Simulation summary

Within ωB97M-V/SMD//B3LYP-D4 with 12 explicit outer waters, [Ge(OH)4](aq) + C6H6O ⇌ [Ge(C6H5O)(OH)3(H2O)](aq) (ligand, in any protonation state: phenolate) (remark: not checked against measurements, and ωB97M-V/SMD's mean absolute error on binding constants is 2.5 log units) is found to have a log10 of the equilibrium constant at 25 °C of -2.4 and a standard Gibbs energy of reaction at 25 °C of 14.0 kJ/mol. Within PBE0-D3(BJ)/SMD//B3LYP-D4 with 12 explicit outer waters, the reaction of [TaO(OH)3(H2O)2] with C6H13NO4 in water to give [Ta(C6H10NO4)(OH)2(H2O)] and 3 H2O (ligand, in any protonation state: bicinate) (remark: not checked against measurements, and ωB97M-V/SMD's mean absolute error on binding constants is 2.5 log units) is found to have a log10 of the equilibrium constant at 25 °C of 7.4. the aqueous equilibrium [Sn(H3SiO4)(OH)3(H2O)2] + H4SiO4 ⇌ [Sn(H3SiO4)2(OH)2(H2O)2] + H2O (ligand, in any protonation state: silicate) was studied in ωB97M-V/SMD//B3LYP-D4 with no outer waters (remark: not checked against measurements, and ωB97M-V/SMD's mean absolute error on binding constants is 9.3 log units), where its log10 of the equilibrium constant at 25 °C equals 2.9 and its standard Gibbs energy of reaction at 25 °C equals -16.6 kJ/mol. Within ωB97M-V/SMD//B3LYP-D4 with no outer waters, the reaction of [Hf(OH)4(H2O)2] with C6H15NO3 in water to give [Hf(C6H12NO3)(OH)(H2O)2] and 3 H2O (ligand, in any protonation state: triethanolamine) (remark: not checked against measurements, and ωB97M-V/SMD's mean absolute error on binding constants is 9.3 log units) is found to have a log10 of the equilibrium constant at 25 °C of 9.2 and a standard Gibbs energy of reaction at 25 °C of -52.3 kJ/mol. the aqueous-phase ligand exchange between [NbO(H2PO4)(OH)2(H2O)2] and H3PO4 yielding [NbO(H2PO4)2(OH)(H2O)2] + H2O (ligand, in any protonation state: phosphate) was studied in ωB97M-V/SMD//B3LYP-D4 with 12 explicit outer waters (remark: not checked against measurements, and ωB97M-V/SMD's mean absolute error on binding constants is 2.5 log units), where its log10 of the equilibrium constant at 25 °C equals 3.2 and its standard Gibbs energy of reaction at 25 °C equals -18.4 kJ/mol. [Sn(OH)6]²⁻(aq) + C2H5NO2(aq) ⇌ [Sn(C2H4NO2)(OH)5]²⁻(aq) + H2O (ligand, in any protonation state: glycinate) was studied in r²SCAN-D4/SMD//B3LYP-D4 with no outer waters (remark: not checked against measurements, and ωB97M-V/SMD's mean absolute error on binding constants is 9.3 log units), where its log10 of the equilibrium constant at 25 °C equals 3.3. Within PBE0-D3(BJ)/SMD//B3LYP-D4 with 12 explicit outer waters, the aqueous-phase ligand exchange between [WO(OH)3(H2O)2] and H3PO4 yielding [WO(H2PO4)(OH)2(H2O)2] + H2O (ligand, in any protonation state: phosphate) (remark: not checked against measurements, and ωB97M-V/SMD's mean absolute error on binding constants is 2.5 log units; a structure keeps a stray imaginary mode) is found to have a log10 of the equilibrium constant at 25 °C of 2.5. Within r²SCAN-D4/SMD//B3LYP-D4 with no outer waters and a literature proton hydration energy, the reaction [Pt(OH)4(H2O)2] + HSO4⁻ + H⁺ ⇌ [Pt(SO4)(OH)2(H2O)3] + H2O in aqueous solution (ligand, in any protonation state: sulfate) (remark: not checked against measurements, and ωB97M-V/SMD's mean absolute error on binding constants is 9.3 log units) is found to have a log10 of the equilibrium constant at 25 °C of 6.8. Within ωB97M-V/SMD//B3LYP-D4 with no outer waters, the conversion of [Hf(OH)2(H2O)6]²⁺ to [Hf(C10H14N2O8)(H2O)2]²⁺ in water with uptake of one C10H16N2O8 and loss of 6 H2O (ligand, in any protonation state: ethylenediaminetetraacetate) (remark: not checked against measurements, and ωB97M-V/SMD's mean absolute error on binding constants is 9.3 log units) is found to have a log10 of the equilibrium constant at 25 °C of 22.3 and a standard Gibbs energy of reaction at 25 °C of -127.1 kJ/mol. Within ωB97M-V/SMD//B3LYP-D4 with no outer waters, the aqueous-phase ligand exchange between [WO(OH)3(H2O)2] and C2H4O2 yielding [WO(C2H3O2)(OH)2(H2O)2] + H2O (ligand, in any protonation state: acetate) (remark: not checked against measurements, and ωB97M-V/SMD's mean absolute error on binding constants is 9.3 log units) is found to have a log10 of the equilibrium constant at 25 °C of 2.9 and a standard Gibbs energy of reaction at 25 °C of -16.7 kJ/mol. Within ωB97M-V/SMD//B3LYP-D4 with 12 explicit outer waters, the reaction of [Mo(OH)4(H2O)2] with C4H6O6 in water to give [Mo(C4H3O6)(OH)(H2O)2] and 3 H2O (ligand, in any protonation state: L-tartrate) (remark: not checked against measurements, and ωB97M-V/SMD's mean absolute error on binding constants is 2.5 log units) is found to have a log10 of the equilibrium constant at 25 °C of 8.7 and a standard Gibbs energy of reaction at 25 °C of -49.4 kJ/mol. the aqueous equilibrium [MoO2(C2HO4)2(H2O)] + C2H2O4 ⇌ [MoO2(C2HO4)2(C2H2O4)] + H2O (ligand, in any protonation state: oxalate) was studied in ωB97M-V/SMD//B3LYP-D4 with 12 explicit outer waters (remark: not checked against measurements, and ωB97M-V/SMD's mean absolute error on binding constants is 2.5 log units), where its log10 of the equilibrium constant at 25 °C equals -6.5 and its standard Gibbs energy of reaction at 25 °C equals 37.3 kJ/mol. Within r²SCAN-D4/SMD//B3LYP-D4 with 12 explicit outer waters, the reaction of [TiO(H2O)5]²⁺ with C9H7NO in water to give [TiO(C9H7NO)(H2O)4]²⁺ and H2O (ligand, in any protonation state: 8-hydroxyquinolinate) (remark: not checked against measurements, and ωB97M-V/SMD's mean absolute error on binding constants is 2.5 log units) is found to have a log10 of the equilibrium constant at 25 °C of 8.3. Within ωB97M-V/SMD//B3LYP-D4 with no outer waters, the aqueous equilibrium [WO3(OH)]⁻ + C6H6O ⇌ [WO2(C6H5O)(OH)2]⁻ (ligand, in any protonation state: phenolate) (remark: not checked against measurements, and ωB97M-V/SMD's mean absolute error on binding constants is 9.3 log units) is found to have a log10 of the equilibrium constant at 25 °C of -4.0 and a standard Gibbs energy of reaction at 25 °C of 22.8 kJ/mol. Within ωB97M-V/SMD//B3LYP-D4 with no outer waters, the reaction of [Zr(OH)4(H2O)2] with C5H9NO2 in water to give [Zr(C5H8NO2)(OH)3(H2O)] and 2 H2O (ligand, in any protonation state: L-prolinate) (remark: not checked against measurements, and ωB97M-V/SMD's mean absolute error on binding constants is 9.3 log units) is found to have a log10 of the equilibrium constant at 25 °C of 5.0 and a standard Gibbs energy of reaction at 25 °C of -28.7 kJ/mol. Within ωB97M-V/SMD//B3LYP-D4 with no outer waters, the association equilibrium [WO4]²⁻ + C6H6O3 ⇄ [WO3(C6H5O3)(OH)]²⁻ in aqueous medium (ligand, in any protonation state: maltolate) (remark: not checked against measurements, and ωB97M-V/SMD's mean absolute error on binding constants is 9.3 log units) is found to have a log10 of the equilibrium constant at 25 °C of -2.6 and a standard Gibbs energy of reaction at 25 °C of 14.7 kJ/mol. Within PBE0-D3(BJ)/SMD//B3LYP-D4 with no outer waters, the reaction of [Zr(OH)4(H2O)2] with C4H7NO4 in water to give [Zr(C4H5NO4)(OH)2(H2O)2] and 2 H2O (ligand, in any protonation state: L-aspartate) (remark: not checked against measurements, and ωB97M-V/SMD's mean absolute error on binding constants is 9.3 log units) is found to have a log10 of the equilibrium constant at 25 °C of 7.7. Within ωB97M-V/SMD//B3LYP-D4 with 12 explicit outer waters plus a DLPNO-CCSD(T) correction found without them, [TiO(OH)4]²⁻(aq) + C6H6O(aq) ⇌ [TiO(C6H5O)(OH)3]²⁻(aq) + H2O (ligand, in any protonation state: phenolate) (remark: not checked against measurements, and ωB97M-V/SMD's mean absolute error on binding constants is 2.5 log units) is found to have a log10 of the equilibrium constant at 25 °C of 2.1. [TiO(OH)4]²⁻(aq) + C6H6O3(aq) ⇌ [TiO(C6H5O3)(OH)3]²⁻(aq) + H2O (ligand, in any protonation state: maltolate) was studied in ωB97M-V/SMD//B3LYP-D4 with 12 explicit outer waters plus a DLPNO-CCSD(T) correction found without them (remark: not checked against measurements, and ωB97M-V/SMD's mean absolute error on binding constants is 2.5 log units), where its log10 of the equilibrium constant at 25 °C equals 7.6. Within ωB97M-V/C-PCM//B3LYP-D4 with no outer waters, the aqueous-phase ligand exchange between [TeF2(OH)2] and HF yielding [TeF3(OH)] + H2O (remark: not checked against measurements, and ωB97M-V/SMD's mean absolute error on binding constants is 9.3 log units) is found to have a log10 of the equilibrium constant at 25 °C of -0.3. [ReO3(OH)(H2O)](aq) + C2H2O4 ⇌ [ReO3(C2HO4)(H2O)2](aq) (ligand, in any protonation state: oxalate) was studied in r²SCAN-D4/SMD//B3LYP-D4 with no outer waters (remark: not checked against measurements, and ωB97M-V/SMD's mean absolute error on binding constants is 9.3 log units), where its log10 of the equilibrium constant at 25 °C equals -2.3. Within DLPNO-CCSD(T)/CBS//B3LYP-D4 plus ωB97M-V/SMD solvation with no outer waters, the aqueous equilibrium [Pt(OH)4(H2O)2] + CH3N5 ⇌ [Pt(CH3N5)(OH)4(H2O)] + H2O (ligand, in any protonation state: 5-aminotetrazolate) (remark: not checked against measurements, and ωB97M-V/SMD's mean absolute error on binding constants is 9.3 log units) is found to have a log10 of the equilibrium constant at 25 °C of 8.6. Within LC-ωPBE-D3(BJ)/SMD//B3LYP-D4 with no outer waters, the reaction of [TaO(OH)3(H2O)2] with C6H6O3 in water to give [Ta(C6H5O3)(OH)4] and 2 H2O (ligand, in any protonation state: maltolate) (remark: not checked against measurements, and ωB97M-V/SMD's mean absolute error on binding constants is 9.3 log units) is found to have a log10 of the equilibrium constant at 25 °C of 10.1. the reaction of [Hf(OH)4(H2O)2] with C5H9NO4 in water to give [Hf(C5H7NO4)(OH)2(H2O)2] and 2 H2O (ligand, in any protonation state: L-glutamate) was studied in ωB97M-V/C-PCM//B3LYP-D4 with no outer waters (remark: not checked against measurements, and ωB97M-V/SMD's mean absolute error on binding constants is 9.3 log units), where its log10 of the equilibrium constant at 25 °C equals 11.7. the aqueous equilibrium [Sn(C2O4)(OH)2(H2O)2] + C2H2O4 ⇌ [Sn(C2O4)2(H2O)2] + 2 H2O (ligand, in any protonation state: oxalate) was studied in PBE0-D3(BJ)/SMD//B3LYP-D4 with 12 explicit outer waters (remark: not checked against measurements, and ωB97M-V/SMD's mean absolute error on binding constants is 2.5 log units), where its log10 of the equilibrium constant at 25 °C equals 5.3. Within PBE0-D3(BJ)/SMD//B3LYP-D4 with 12 explicit outer waters, the aqueous equilibrium [WO3(OH)]⁻ + C7H6O3 ⇌ [WO2(C7H4O3)(OH)(H2O)]⁻ (ligand, in any protonation state: salicylate) (remark: not checked against measurements, and ωB97M-V/SMD's mean absolute error on binding constants is 2.5 log units) is found to have a log10 of the equilibrium constant at 25 °C of 2.3. Within r²SCAN-D4/SMD//B3LYP-D4 with 12 explicit outer waters, the aqueous equilibrium [As(H3SiO4)(OH)2] + H4SiO4 ⇌ [As(H3SiO4)2(OH)] + H2O (ligand, in any protonation state: silicate) (remark: not checked against measurements, and ωB97M-V/SMD's mean absolute error on binding constants is 2.5 log units) is found to have a log10 of the equilibrium constant at 25 °C of -3.6. Within ωB97M-V/SMD//B3LYP-D4 with no outer waters, the aqueous equilibrium [As(C3H2O4)(OH)4]⁻ + C3H4O4 ⇌ [As(C3H3O4)2(OH)4]⁻ (ligand, in any protonation state: malonate) (remark: not checked against measurements, and ωB97M-V/SMD's mean absolute error on binding constants is 9.3 log units) is found to have a log10 of the equilibrium constant at 25 °C of -3.1 and a standard Gibbs energy of reaction at 25 °C of 17.8 kJ/mol. the reaction of [Hf(OH)4(H2O)2] with C6H9N3O2 in water to give [Hf(C6H8N3O2)(OH)3(H2O)] and 2 H2O (ligand, in any protonation state: L-histidinate) was studied in PBE0-D3(BJ)/SMD//B3LYP-D4 with 12 explicit outer waters (remark: not checked against measurements, and ωB97M-V/SMD's mean absolute error on binding constants is 2.5 log units), where its log10 of the equilibrium constant at 25 °C equals 2.6. Within ωB97M-V/SMD//B3LYP-D4 with no outer waters, the reaction of [Zr(OH)4(H2O)2] with C5H9NO4 in water to give [Zr(C5H8NO4)(OH)3(H2O)] and 2 H2O (ligand, in any protonation state: L-glutamate) (remark: not checked against measurements, and ωB97M-V/SMD's mean absolute error on binding constants is 9.3 log units) is found to have a log10 of the equilibrium constant at 25 °C of 9.0 and a standard Gibbs energy of reaction at 25 °C of -51.2 kJ/mol. Within ωB97M-V/SMD//B3LYP-D4 with 12 explicit outer waters plus a DLPNO-CCSD(T) correction found without them, the solution-phase reaction [Sb(OH)6]⁻ + C3H4O4 ⇌ [Sb(C3H2O4)(OH)4]⁻ + 2 H2O in water (ligand, in any protonation state: malonate) (remark: not checked against measurements, and ωB97M-V/SMD's mean absolute error on binding constants is 2.5 log units) is found to have a log10 of the equilibrium constant at 25 °C of 5.7. Within r²SCAN-D4/SMD//B3LYP-D4 with no outer waters, the substitution step from [WO2(C3H2O4)(OH)(H2O)]⁻ to [WO2(C3H3O4)2(OH)]⁻ in water (C3H4O4 consumed, H2O released) (ligand, in any protonation state: malonate) (remark: not checked against measurements, and ωB97M-V/SMD's mean absolute error on binding constants is 9.3 log units) is found to have a log10 of the equilibrium constant at 25 °C of 0.2.